First-principles data

According to r2SCAN, MoHfCN in I4̄m2, no. 119 has a calculated band gap of 0.00 eV.
According to PBE, BVCSn in P3m1, no. 156 has a ρ_calc of 5.965 g/cm^3, an average nearest-neighbor distance ⟨dNN⟩ of 2.020 Å, a length of lattice vector a of 2.862 Å, a lattice constant c of 7.551 Å and an avg. NN distance at the B site (3 neighbors) of 1.654 Å.
According to vdW-DF-C09, BN in P6₃/mmc, no. 194 (under biaxial strain of -1% in the (0001) plane) has a me* of 0.54 m_0.
According to AM05, Hf2N in P42/mnm (+2.4% biaxial strain in the (001) plane) has a DOS within ~0.2 eV of EF of 0.427 states/eV per atom.
At the PBE level, Mn₃Pd₃AsP₂ in P6̄2m, no. 189 shows a Fermi-level density of states of 0.501 states/eV per atom, a spin polarization ratio near the Fermi energy of 4.35 % and a largest on-site spin moment of 3.634 μB.
At the PET-MAD-S 1.6+D3(BJ) (machine-learned potential) level, SnMgGe2N4 in Cm (-2.4% biaxial strain in the (001) plane) shows a mean atomic volume of 12.7 Å3/atom.
According to PBEsol, C14 Laves phase TiFe₂ (under biaxial strain of -1.5% in the (0001) plane) has a magnetic moment per atom of 0.33 μB/atom.
At the PBEsol+U level, CuBiS2 in Pnma shows a me* of 0.43 m_0.
At the LDA (VWN) level, Fe2CoPt in R3m shows a magnetic moment per atom of 1.83 μB/atom.
At the PBEsol level, YBiV₂O₈ in I4̄, no. 82 shows a hole effective mass (harmonic mean over directions) of 1.470 m_0.
In experiments on BaSnO3 (Pm-3m), the bulk modulus is 146 GPa (cubic, ceramic). At the LAK level, cubic BaSnO3 in Pm-3m shows a B0 of 157 GPa.
At the LDA level, YZrS₂ in R3̄m, no. 166 (under 3 GPa pressure) shows a DOS within ~0.2 eV of EF of 0.460 states/eV per atom and a mean Fermi velocity ⟨vF⟩ of 7.528 10⁵ m/s.